DFT results

Within rVV10, β-As2Te3 (-3% uniaxial strain along [0001]) is found to have a lowest optical-branch frequency at the BZ center (negative for an imaginary mode) of -53.52 cm-1.